Computed values

Q: What does r²SCAN give for a neutral Mn antisite on the Pd site in Pd₂Pt₂Fe₁₁Mn (space group Amm2) (32-site supercell)?
A: The DOS near EF (about ±0.4 eV) is 0.749 states/eV per atom, the spin polarisation near the Fermi level is -63.52 %, the net magnetic moment of the simulation cell (spin only) is 76.7 μ_B and the maximum local spin moment is 3.727 μ_B.

Q: What does r2SCAN+rVV10+SOC give for a Se atom occupying a Sb lattice site (site 2 of 3) in Ga₃In₄Sb₇ (space group R3) (1 out of 14) (remark: doubtful: it includes the strain energy of another functional's geometry)?
A: The substitution energy is -0.2 eV.

Q: What does PBEsol give for a Co atom occupying a Fe lattice site in ferric arsenate (FeAsO₄) (space group P1̄) (1 out of 10)?
A: The substitution energy is 1.4 eV.

Task: estimate the r2SCAN+D3(BJ) result for a (110)-oriented surface of HgCu₂SiSe₂Te₂ (space group Fmm2) (14.8-Å-thick slab) (remark: doubtful: it includes the strain energy of another functional's geometry).
Answer: surface energy 0.6 J/m²

Task: estimate the HISS result for a Cd atom occupying a Bi lattice site in Sc₄C₂Bi (space group R3̄m) (1 out of 4).
Answer: DOS near EF (about ±0.4 eV) 0.376 states/eV per atom

Task: estimate the PBE0@PBE result for the (110) surface of Li2SiO3 (space group Cmc21) (9.3 Å film).
Answer: ionisation energy 7.4 eV

Task: estimate the HSE06 result for an In atom occupying a Ga lattice site (site 4 of 4) in Ga₈P₇As (space group Fmm2) (1 out of 24).
Answer: substitution energy 0.5 eV

Task: estimate the HSE06 result for S substituting for P in Zn2Sn2PAs3 (space group C2) (1 in 4).
Answer: calculated largest gap near EF 0.687 eV and calculated gap between the highest occupied and lowest unoccupied levels 0.000 eV

Q: What does r²SCAN give for a (100)-oriented surface of Mo₄Ta₅ (space group I4/mmm) (9.6-Å-thick slab)?
A: The DOS near EF (about ±0.2 eV) is 0.898 states/eV per atom.

Q: What does r2SCAN+rVV10 give for the (101) surface of NbNi4Al5 (space group P4/mmm) (8.4 Å film)?
A: The surface energy is 2.7 J/m².

Task: estimate the r²SCAN result for a Fe atom occupying a Sn lattice site (next to 6 Te) in SnZrS₂Te₂ (space group P3m1) (1 out of 8) (remark: doubtful: it includes the strain energy of another functional's geometry).
Answer: substitution energy 0.1 eV

Task: estimate the PBEsol result for CoVO4 (space group C2/m) (remark: doubtful).
Answer: harmonic mean of the directional hole effective masses 0.704 mₑ

Task: estimate the WC result for a neutral Ga vacancy (next to 1 N) in AlGa₂N₂P (space group P3m1) (24-site supercell).
Answer: DOS near EF (about ±0.4 eV) 0.147 states/eV per atom

Q: What does vdW-DF3-opt2 give for a Si atom occupying a Ga lattice site in NaCl-type gallium telluride (1 out of 27) (remark: doubtful)?
A: The DOS near EF (about ±0.4 eV) is 0.481 states/eV per atom.

Q: What does GW (G0W0 from r2SCAN) give for a neutral C interstitial in CrRbC₂O₆ (space group R3̄) (40-site supercell)?
A: The calculated largest gap near EF is 4.626 eV and the calculated gap between the highest occupied and lowest unoccupied levels is 4.626 eV.

Task: estimate the r²SCAN result for a (001)-oriented surface of CuAuSeS₃ (space group P2₁/m) (22.9-Å-thick slab).
Answer: calculated Eg (direct) 0.946 eV

Q: What does r2SCAN-L give for a Br atom occupying a S lattice site in In₂S₂Te (space group I4₁md) (1 out of 12)?
A: The calculated largest gap near EF is 1.153 eV and the calculated gap between the highest occupied and lowest unoccupied levels is 0.000 eV.

Q: What does r²SCAN give for TiTaN (space group P3m1)?
A: The DOS near EF (about ±0.4 eV) is 0.273 states/eV per atom.

Task: estimate the r²SCAN result for In substituting for Al in MgAl2O4 spinel (space group Fd-3m) (1 in 16).
Answer: lattice parameter along the a axis 8.140 Å, average distance from the dopant site to its 6 nearest neighbors 2.126 Å and change in cell volume per atom 2.085 %

Q: What does PBEsol give for ZnZr₃N (space group Cmcm)?
A: The DOS near EF (about ±0.4 eV) is 0.664 states/eV per atom.

Task: estimate the r2SCAN-L result for SnTi₂Mg (space group P4/mmm).
Answer: E_form -0.2 eV/atom

Q: What does r²SCAN give for In₂Pd₄Ti₃ (space group P3̄m1)?
A: The mean atomic volume is 17 A^3/atom.

Q: What does PET-OMAD-S (machine-learned potential) give for a neutral Pb vacancy in PbSe3 (space group Pnma) (32-atom cell, Pb-rich)?
A: The ΔEf is 1.6 eV.

Q: What does r2SCAN+D3(BJ) give for a (112̄0)-oriented surface of HgCd₂Se₂Te (space group P3m1) (8.8-Å-thick slab)?
A: The surface energy is 0.4 J/m².